Simulation summary

Calculations on Nd2NiO4 [Cmce] with r²SCAN yield a site-averaged Ni spin moment (incl. induced contributions) of 1.82 Bohr magnetons.

Calculations on FeAl₅ [I4/mcm] with r²SCAN (remark: With all its spins parallel, the crystal lies 8.3 meV per spin above this order in r2SCAN, which is far less than in the model. So its spins don't follow the model, and none of these values can be relied on) yield a site-averaged Fe spin moment (incl. induced contributions) of 1.06 Bohr magnetons.

With r²SCAN, we obtain for CrSbSe [P2₁3] a site-averaged Cr spin moment (incl. induced contributions) of 3 Bohr magnetons.

With r2SCAN+rVV10, we obtain for Cs₂TcBr₂Cl₄ [C2/m] a site-averaged Tc spin moment (incl. induced contributions) of 3 Bohr magnetons.

With r²SCAN, we obtain for Li₂Ag(CO₃)₂ [P-1] a site-averaged Ag spin moment (incl. induced contributions) of 1 Bohr magnetons.

Calculations on Cu2MnSbO4 [P-3m1] with r²SCAN yield a site-averaged Mn spin moment (incl. induced contributions) of 4.01 Bohr magnetons.

Calculations on KTlNiCl₆ [P-31c] with r2SCAN+U+rVV10 yield a site-averaged Ni spin moment (incl. induced contributions) of 2 Bohr magnetons.

Calculations on Tl5Mn3Cl12 [P-62m] with r²SCAN yield a site-averaged Mn spin moment (incl. induced contributions) of 4.67 Bohr magnetons.

Calculations on Sc2Co3Si [R-3m] with r²SCAN yield a site-averaged Co spin moment (incl. induced contributions) of 0.87 Bohr magnetons.

Calculations on FeScF₅ [P2₁/c] with r2SCAN+U yield a site-averaged Fe spin moment (incl. induced contributions) of 4 Bohr magnetons.

With r2SCAN+U, we obtain for MnInAlF₆ [P312] a site-averaged Mn spin moment (incl. induced contributions) of 5 Bohr magnetons.

Calculations on TiVMoO₆ [P4₂nm] with r2SCAN+U yield a site-averaged V spin moment (incl. induced contributions) of 2 Bohr magnetons and a site-averaged Mo spin moment (incl. induced contributions) of 1 Bohr magnetons.

With r²SCAN, we obtain for HfV₆Sn₄ [R-3m] a site-averaged V spin moment (incl. induced contributions) of 0.77 Bohr magnetons.

With r2SCAN+U+rVV10, we obtain for SrMn₂Cl₆ [P-31m] a site-averaged Mn spin moment (incl. induced contributions) of 5 Bohr magnetons.

Calculations on orthoferrite SmFeO₃ [Pnma] with r²SCAN yield a site-averaged Fe spin moment (incl. induced contributions) of 4.72 Bohr magnetons.

With r2SCAN+U+rVV10, we obtain for K₂WOCl₅ [I4mm] a site-averaged W spin moment (incl. induced contributions) of 1 Bohr magnetons.

Calculations on NiScF₅ [C2/c] with r2SCAN+U yield a site-averaged Ni spin moment (incl. induced contributions) of 2 Bohr magnetons.

With r2SCAN+rVV10, we obtain for CsCrP2OS6 [C2] a site-averaged Cr spin moment (incl. induced contributions) of 3 Bohr magnetons.

With r2SCAN+U+rVV10, we obtain for Cs₂MoBr₅Cl [Fmm2] a site-averaged Mo spin moment (incl. induced contributions) of 2 Bohr magnetons.

With r2SCAN+U, we obtain for Ba₂Cu(PO₄)₂ [C2/m] a site-averaged Cu spin moment (incl. induced contributions) of 1 Bohr magnetons.

Calculations on MnInTeO₆ [Pc] with r2SCAN+U yield a site-averaged Mn spin moment (incl. induced contributions) of 4 Bohr magnetons.

Calculations on BiCoRhO6 [P312] with r²SCAN yield a site-averaged Rh spin moment (incl. induced contributions) of 1.47 Bohr magnetons.

With r²SCAN, we obtain for CaAgW₂O₈ [P-1] a site-averaged Ag spin moment (incl. induced contributions) of 0.76 Bohr magnetons.

Calculations on Ag₂VO(P₂O₇) [P2₁/c] with r2SCAN+U yield a site-averaged V spin moment (incl. induced contributions) of 1 Bohr magnetons.

Calculations on Rb₄SrMn₃F₁₂ [Im-3m] with r2SCAN+U yield a site-averaged Mn spin moment (incl. induced contributions) of 5 Bohr magnetons.

With r2SCAN+U+rVV10, we obtain for CrVI₄ [P-1] a site-averaged Cr spin moment (incl. induced contributions) of 4 Bohr magnetons and a site-averaged V spin moment (incl. induced contributions) of 3 Bohr magnetons.

With r2SCAN+U, we obtain for Li₂NiGe₃O₈ [P4₃32] a site-averaged Ni spin moment (incl. induced contributions) of 2 Bohr magnetons.

Calculations on MoSe₂Cl₁₂ [Fdd2] with r2SCAN+U+rVV10 yield a site-averaged Mo spin moment (incl. induced contributions) of 2 Bohr magnetons.

Calculations on Ti₃V₂As₃ [P6₃/mcm] with r²SCAN yield a site-averaged Ti spin moment (incl. induced contributions) of 0.17 Bohr magnetons.

Calculations on Sr₂CrO₄ [P2₁/c] with r2SCAN+U yield a site-averaged Cr spin moment (incl. induced contributions) of 2 Bohr magnetons.

With r²SCAN, we obtain for VMnAl₂ [F-43m] (remark: may be wrong, to judge by measurements) a site-averaged V spin moment (incl. induced contributions) of 2.3 Bohr magnetons and a site-averaged Mn spin moment (incl. induced contributions) of 2.55 Bohr magnetons.

Calculations on Zr₂VMn₃ [P6₃/mmc] with r²SCAN yield a site-averaged V spin moment (incl. induced contributions) of 2.05 Bohr magnetons and a site-averaged Mn spin moment (incl. induced contributions) of 2.03 Bohr magnetons.